Computed values

shorted metal-ferroelectric-metal structure of Pca2_1 ZrO2(001) with O-terminated IrO2(100) as top and bottom electrodes, 8 cation planes thick, rutile IrO2 strained to fit the film, single domain, polarization counted from cubic fluorite, polarized from bottom to top, with one O moved from the film's outermost layer into the electrode at the top interface, one per 80 Å², neutral cell, planes counted from the interface that the polarization points away from
functional: r2SCAN+rVV10
remark: not checked against measurements; an electrode reconstructed; the film didn't stay uniform, so its phase and any polarization are only the starting ones
band shift ΔE in cation layer 1 (defective minus pristine, Fermi levels aligned): -0.10 eV
band shift ΔE in cation layer 2 (defective minus pristine, Fermi levels aligned): -0.16 eV
band shift ΔE in cation layer 3 (defective minus pristine, Fermi levels aligned): -0.19 eV
band shift ΔE in cation layer 4 (defective minus pristine, Fermi levels aligned): -0.20 eV
band shift ΔE in cation layer 5 (defective minus pristine, Fermi levels aligned): -0.21 eV
band shift ΔE in cation layer 6 (defective minus pristine, Fermi levels aligned): -0.18 eV

short-circuited Ag(111)/Pca2_1-Hf0.5Zr0.5O2(001)/Ag(111) heterostructure, 8 cation planes thick, ordered alloy, fcc Ag strained to fit the film, abrupt single-domain model, polarization counted from cubic fluorite, polarized from bottom to top, with one O moved from the film's outermost layer into the electrode at the top interface, one per 79 Å², neutral cell, planes counted from the interface that the polarization points away from
functional: r2SCAN+rVV10
remark: not checked against measurements
band shift ΔE in cation layer 1 (defective minus pristine, Fermi levels aligned): -0.06 eV
band shift ΔE in cation layer 2 (defective minus pristine, Fermi levels aligned): -0.06 eV
band shift ΔE in cation layer 3 (defective minus pristine, Fermi levels aligned): -0.07 eV
band shift ΔE in cation layer 4 (defective minus pristine, Fermi levels aligned): -0.08 eV
band shift ΔE in cation layer 5 (defective minus pristine, Fermi levels aligned): -0.10 eV
band shift ΔE in cation layer 6 (defective minus pristine, Fermi levels aligned): -0.14 eV

RuAl(110)/FE-ZrO2(001) (Pca2_1)/RuAl(110) junction at zero bias (short circuit), 8 cation planes thick, CsCl-type RuAl strained to fit the film, abrupt single-domain model, polarization counted from cubic fluorite, polarized from bottom to top, with one O moved from the film's outermost layer into the electrode at the bottom interface, one per 80 Å², neutral cell, planes counted from the interface that the polarization points away from
functional: r2SCAN+rVV10
remark: not checked against measurements
band shift ΔE in cation layer 1 (defective minus pristine, Fermi levels aligned): -0.02 eV
band shift ΔE in cation layer 2 (defective minus pristine, Fermi levels aligned): -0.08 eV
band shift ΔE in cation layer 3 (defective minus pristine, Fermi levels aligned): -0.07 eV
band shift ΔE in cation layer 4 (defective minus pristine, Fermi levels aligned): -0.05 eV
band shift ΔE in cation layer 5 (defective minus pristine, Fermi levels aligned): -0.03 eV
band shift ΔE in cation layer 6 (defective minus pristine, Fermi levels aligned): -0.02 eV

shorted metal-ferroelectric-metal structure of Pca2_1 Hf0.5Zr0.5O2(001) with Ti-terminated TiN(111) as top and bottom electrodes, 8 cation planes thick, ordered alloy, rock-salt TiN strained to fit the film, abrupt single-domain model, polarization counted from cubic fluorite, polarized from bottom to top, with one added H atom in the top electrode, one per 79 Å², neutral cell, planes counted from the interface that the polarization points away from
functional: r2SCAN+rVV10
remark: not checked against measurements; the film became distorted at an interface
band shift ΔE in cation layer 1 (defective minus pristine, Fermi levels aligned): 0.00 eV
band shift ΔE in cation layer 2 (defective minus pristine, Fermi levels aligned): -0.01 eV
band shift ΔE in cation layer 3 (defective minus pristine, Fermi levels aligned): -0.01 eV
band shift ΔE in cation layer 4 (defective minus pristine, Fermi levels aligned): -0.02 eV
band shift ΔE in cation layer 5 (defective minus pristine, Fermi levels aligned): -0.02 eV
band shift ΔE in cation layer 6 (defective minus pristine, Fermi levels aligned): -0.02 eV